Crystal & Space group & Case & Method & Remark & Average electron effective mass [m0] \\
\hline
Cd2SiTe4 & I-42m & - & HSE06 & - & 0.18 \\
tetragonal O3SrZr & I4/mcm & external pressure of 6 GPa & r2SCAN & - & 0.69 \\
CaAsP2 & P-1 & - & GLLB-SC & doubtful & 0.31 \\
YGa2AlN4 & C2/m & - & PBEsol & - & 0.34 \\
BiFeO6Tl2 & R3 & - & r2SCAN & not the ground state; doubtful & 1.14 \\
AgGaSTe & Ima2 & at 4.5 GPa & r2SCAN & - & 0.28 \\
ordered Zr0.75Ti0.25O2 & I-42m & (001) biaxial strain, ε = +1.6% & PBEsol & doubtful & 1.40 \\
C9H5N & P-1 & external pressure of 3 GPa & PBEsol+D3 & doubtful & 3.20 \\
ordered BeSnP1.5As0.5 & C2 & - & r2SCAN & - & 0.33 \\
C14H8Se2 & Pbca & external pressure of 1 GPa & r²SCAN+rVV10 & - & 1.96 \\
ordered Ga0.8Al0.2As0.6Sb0.4 & Imm2 & - & r2SCAN & - & 0.05 \\
GeSe2 & P3121 & - & MS2 & - & 0.48 \\
massicot (OPb) & - & uniaxially strained by -1.6% along [001] & rev-vdW-DF2 & - & 0.33 \\
BrCl3GaNa & Cm & uniaxially strained by -2.4% along [010] & r2SCAN & - & 0.64 \\
Cl6RaSi & R-3 & - & r2SCAN & - & 0.67 \\
MgZn3SeTe3 & P3m1 & on the lattice of MgCd3SeTe3 & AK13 & - & 0.24 \\
Al4As3In3P4 & R3m & external pressure of 6 GPa & PBEsol & - & 0.34 \\
Ba3O8V2 & R-3m & (0001) biaxial strain, ε = +1% & PBEsol & - & 1.94 \\
scheelite LuO4V & - & (110) plane strained biaxially by -3.6%, remaining dimensions unchanged & PBEsol & - & 2.23 \\
C6CuF5 & Cmcm & - & rev-vdW-DF2 & - & 1.50 \\
Ca4TiN4 & P-1 & -1% uniaxial strain along [001] & PBEsol & - & 0.51 \\
C7H3F2As & P21/m & external pressure of 4 GPa & LDA & - & 1.79 \\
LaO3Y & P2/c & - & HSE06 & - & 1.51 \\
As2S2Se & R3m & (0001) biaxial strain, ε = -1% & PBEsol+D3 & - & 0.19 \\
C5H5NO3S & P21/c & external pressure of 2 GPa & rVV10 & - & 1.92 \\
C2H6Hg2O6Se2 & C2/c & external pressure of 6 GPa & r²SCAN+D3(BJ) & - & 0.47 \\
Cu2In2Se2TeS & P1 & - & r2SCAN & doubtful: the gap is so narrow that the bands may be inverted & 0.04 \\
Br6Hg3Se2Zr & P21/c & - & PBEsol & - & 0.77 \\
Hg2S5Se2Zn5 & R3m & - & SG4 & - & 0.09 \\
He & Fm-3m & - & HSE06+D3 & doubtful: two programs disagree under rVV10 & 1.13 \\
AlBaIrZr & F-43m & - & mTASK & doubtful: the gap is so narrow that the bands may be inverted & 0.22 \\
C2H6O6 & P21/c & - & r²SCAN+D3(BJ) & - & 3.68 \\